Q: What does r2SCAN+rVV10 give for BClHf (P-3m1)?
A: The net moment is 0.00 μB per atom.

Task: estimate the r2SCAN result for Cs2TeI6 (Fm-3m).
Answer: electronic permittivity 5.22